Bi2Sb4S4Te5 [No. 8], 2D sheet, 2-layer slab by vdW-DF-cx -> theoretical smallest direct gap 0.336 eV